revPBE gives B2 RuGa in #221 a density of states within about 0.2 eV of the Fermi level of 0.953 states/eV per atom and a mean Fermi velocity of 4.557 10⁵ m/s. AM05 gives Cu2Sb in P4/nmm (-1.5% uniaxial strain along [110], other dimensions held) a density of states within about 0.2 eV of the Fermi level of 0.278 states/eV per atom, an energy relative to the unstrained cell of 1.914 meV/atom and a uniaxial stress, positive in tension of -2.396 GPa.